Computed values

| formula | system | theory | remark | mean QTAIM (Bader) atomic charge of added H bonded to 1 N [e] | d_H-N (avg.), added H bound to 1 N [Å] |
|---|---|---|---|---|---|
| aminated (001) surface of monoclinic HfO2, bearing bridging NH2 and OH at 3.8 and 3.8 nm⁻², respectively, after adsorbing 0.9 HF per nm² | A = 1.05 nm² per surface cell | r2SCAN+rVV10 | a rebuilt layer, which a real surface needn't reach; the starting surface has a lower form | 0.39 | 1.015 |